{"formula": "Mn-for-Al substitution at the coincidence-type interphase boundary between (111)-oriented Al3Sc and (0001)-oriented Ti", "case": "A = 0.87 nm² per solute, coincidence lattice of 1:4 surface meshes, azimuthal rotation 0°, Ti strained by -1.6% and -1.6%", "xc": "DFT (r2SCAN)", "remark": "not checked against measurements; an idealized interface, with no sites tried inside the Ti; the conductor would break within itself first", "free-surface segregation energy from a substitutional site in bulk Al3Sc (negative if bound) (solute on the Al3Sc fracture surface) [eV]": 0.22}
{"formula": "Mn-for-Sc substitution at the coincidence-type interphase boundary between (111)-oriented Al3Sc and (0001)-oriented Ru", "case": "A = 0.87 nm² per solute, coincidence lattice of 3:13 surface meshes, azimuthal rotation 16.1°, Ru strained by 2.7% and 2.7%", "xc": "DFT (r2SCAN)", "remark": "not checked against measurements; an idealized interface, with no sites tried inside the Ru; the conductor would break within itself first", "free-surface segregation energy from a substitutional site in bulk Al3Sc (negative if bound) (solute on the Al3Sc fracture surface) [eV]": -0.55}